Computed values

With HSE06 on r2SCAN geometries, we obtain for an O atom (bonded to 4 Zn at 1.87 to 2.10 Å) in amorphous In-Ga-Zn oxide (In:Ga:Zn = 1:3:6) (defect-free, quenched sample 8) (remark: such values missed their lab check; a learned potential made the glass; the sign means little, as η is near 1) a ¹⁷O quadrupolar coupling constant C_Q of -2.45 MHz.
Calculations on an O atom (bonded to 3 In and 1 Ga; 3.45 Å from the defect) at an O vacancy (charge +2; the missing O was bonded to 1 In, 2 Ga and 1 Zn; nearest metals In at 1.9 Å, Ga at 2.2 Å, Zn at 2.2 Å, Ga at 2.3 Å and Zn at 2.9 Å) in amorphous phase of In-Ga-Zn-O with 2:1:1 cation stoichiometry with HSE06 on r2SCAN geometries (remark: such values missed their lab check; a learned potential made the glass) yield a ¹⁷O quadrupolar coupling constant C_Q of -2.00 MHz.
Calculations on an O atom (bonded to 3 In and 1 Zn; 3.15 Å from the defect) at an O vacancy (charge 0; the missing O was bonded to 2 In and 1 Zn; nearest metals In at 2.0 Å, Zn at 2.3 Å, In at 2.6 Å, Zn at 2.6 Å and In at 3.0 Å) in amorphous phase of In-Ga-Zn-O with 2:1:3 cation stoichiometry with LAK on r2SCAN geometries (remark: such values missed their lab check; a learned potential made the glass; it may ionize in a larger cell) yield a ¹⁷O quadrupolar coupling constant C_Q of 2.81 MHz.
With r2SCAN meta-GGA, we obtain for an O atom (bonded to 1 In and 2 Ga; 2.77 Å from the defect) at interstitial H (charge -1; as a hydroxyl; nearest metals Ga at 2.5 Å, In at 2.6 Å, In at 2.7 Å, Ga at 2.8 Å and In at 3.5 Å) in amorphous In-Ga-O with In:Ga = 2:1 (remark: such values missed their lab check; a learned potential made the glass; it may ionize in a larger cell; metals trap two of the electrons, and in HSE06 such forms are almost never as stable as charge +1; the sign means little, as η is near 1) a ¹⁷O quadrupolar coupling constant C_Q of 3.41 MHz and an asymmetry parameter η of the electric field gradient tensor of 0.95.
Calculations on an O atom (neighbours Ga at 1.81 Å (which has 4 O), Zn at 1.95 Å (5 O), Zn at 2.06 Å (4 O); 2.44 Å from the defect) at an O vacancy with one H 2.9 Å away (charge -1; as H on metal; the missing O was bonded to 3 Ga; the metals nearest to the vacant site are Ga at 1.6 Å, Ga at 1.6 Å, Ga at 2.1 Å, Ga at 3.4 Å and Ga at 3.4 Å) in amorphous Ga-Zn-O with Ga:Zn = 5:1 with LAK on r2SCAN geometries (remark: such values missed their lab check; a learned potential made the glass; metals trap two of the electrons) yield a ¹⁷O quadrupolar coupling constant C_Q of 4.32 MHz and an asymmetry parameter η of the electric field gradient tensor of 0.66.
With HSE06 on r2SCAN geometries, we obtain for an O atom (bonded to 1 In, 2 Ga and 1 Zn at 1.88 to 2.22 Å) in amorphous phase of In-Ga-Zn-O with 1:2:1 cation stoichiometry (pristine structure from quench run 8) (remark: such values missed their lab check; a learned potential made the glass) a ¹⁷O quadrupolar coupling constant C_Q of 2.28 MHz.
With HSE06 on r2SCAN geometries, we obtain for an O atom (bonded to 1 In and 3 Zn; 3.25 Å from the defect) at an O vacancy (charge +2; the missing O was bonded to 1 In and 3 Zn; nearest metals Zn at 2.1 Å, Zn at 2.3 Å, In at 2.6 Å, Zn at 2.9 Å and Zn at 2.9 Å) in amorphous In-Zn oxide (In:Zn = 1:2) (remark: such values missed their lab check; a learned potential made the glass) a ¹⁷O quadrupolar coupling constant C_Q of -1.96 MHz.
With r2SCAN meta-GGA, we obtain for an O atom (bonded to 3 In; 2.81 Å from the defect) at interstitial H (charge -1; as H on metal; nearest metals In at 1.8 Å, In at 2.1 Å, In at 2.8 Å, In at 2.9 Å and In at 3.5 Å) in amorphous In-Ga-O with In:Ga = 3:1 (remark: such values missed their lab check; a learned potential made the glass; usually not the lowest form at this charge) a ¹⁷O quadrupolar coupling constant C_Q of 5.60 MHz and an asymmetry parameter η of the electric field gradient tensor of 0.42.
Calculations on an O atom (bonded to 4 In; 3.19 Å from the defect) at interstitial H (charge -1; as a hydroxyl; nearest metals In at 2.5 Å, In at 2.6 Å, In at 2.7 Å, In at 2.8 Å and In at 2.9 Å) in glassy In$_2$O$_3$ with LAK on r2SCAN geometries (remark: such values missed their lab check; a learned potential made the glass; it may ionize in a larger cell; metals trap two of the electrons, and in HSE06 such forms are almost never as stable as charge +1; includes a lasting rearrangement of the glass) yield a ¹⁷O quadrupolar coupling constant C_Q of 1.11 MHz.
With r2SCAN meta-GGA, we obtain for an O atom (bonded to 3 Ga; 3.59 Å from the defect) at an O vacancy (charge 0; the missing O was bonded to 3 Ga; nearest metals Ga at 1.4 Å, Ga at 1.8 Å, Ga at 2.2 Å, Ga at 2.8 Å and Ga at 3.0 Å) in glassy Ga$_2$O$_3$ (remark: such values missed their lab check; a learned potential made the glass) a ¹⁷O quadrupolar coupling constant C_Q of 4.60 MHz and an asymmetry parameter η of the electric field gradient tensor of 0.28.
With HSE06 on r2SCAN geometries, we obtain for an O atom (bonded to 2 In and 1 Ga at 1.80 to 2.19 Å) in amorphous In-Ga-Zn oxide (In:Ga:Zn = 5:1:3) (defect-free, quenched sample 6) (remark: such values missed their lab check; a learned potential made the glass) a ¹⁷O quadrupolar coupling constant C_Q of 6.27 MHz.
Calculations on an O atom (bonded to 1 In and 2 Ga; 2.87 Å from the defect) at an O vacancy (charge +2; the missing O was bonded to 1 In and 2 Ga; nearest metals Ga at 1.7 Å, Ga at 1.8 Å, In at 2.1 Å, Ga at 2.9 Å and Ga at 3.2 Å) in amorphous In-Ga oxide (In:Ga = 1:1) with r2SCAN meta-GGA (remark: such values missed their lab check; a learned potential made the glass; includes a lasting rearrangement of the glass) yield a ¹⁷O quadrupolar coupling constant C_Q of 4.12 MHz and an asymmetry parameter η of the electric field gradient tensor of 0.74.
With r2SCAN meta-GGA, we obtain for an O atom (bonded to 2 Ga and 1 Zn at 1.81 to 1.99 Å) (the lower in coupling of 2 such) in amorphous Ga-Zn-O with Ga:Zn = 2:1 (pristine structure from quench run 6) (remark: such values missed their lab check; a learned potential made the glass; the sign means little, as η is near 1) a ¹⁷O quadrupolar coupling constant C_Q of -2.49 MHz and an asymmetry parameter η of the electric field gradient tensor of 0.94.
With HSE06 on r2SCAN geometries, we obtain for an O atom (bonded to 1 In and 2 Ga at 1.85 to 2.08 Å) in amorphous In-Ga-O with In:Ga = 1:2 (pristine structure from quench run 5) (remark: such values missed their lab check; a learned potential made the glass) a ¹⁷O quadrupolar coupling constant C_Q of 5.25 MHz.
With r2SCAN meta-GGA, we obtain for an O atom (bonded to 1 Ga and 3 Zn at 1.82 to 2.11 Å) in amorphous Ga-Zn-O with Ga:Zn = 1:5 (pristine structure from quench run 6) (remark: such values missed their lab check; a learned potential made the glass) a ¹⁷O quadrupolar coupling constant C_Q of 2.48 MHz and an asymmetry parameter η of the electric field gradient tensor of 0.49.
Calculations on an O atom (bonded to 3 Ga; 2.77 Å from the defect) at an O vacancy holding one H (charge +1; as H on metal; the missing O was bonded to 3 Ga; nearest metals Ga at 1.7 Å, Ga at 2.1 Å, Ga at 2.2 Å, Ga at 3.4 Å and Ga at 3.6 Å) in amorphous In-Ga-O with In:Ga = 1:5 with r2SCAN meta-GGA (remark: such values missed their lab check; a learned potential made the glass; the structure isn't a minimum in HSE06) yield a ¹⁷O quadrupolar coupling constant C_Q of 5.15 MHz and an asymmetry parameter η of the electric field gradient tensor of 0.21.